DFT results

We ran r2SCAN on MnPbPd$_2$ (space group #225) (-1.2% (001) biaxial strain) (remark: without LO-TO splitting) and found that its top zone-centre optical mode is 155 cm-1.